BEEF-vdW run on monoclinic indium gallium aluminum nitride In2Ga2Al3N7 [Cm, no. 8] (remark: doubtful: it includes the strain energy of another functional's geometry) finished: energy of mixing from In4Al3N7 and Ga4Al3N7 in the Imm2 structure = 11.43 meV/atom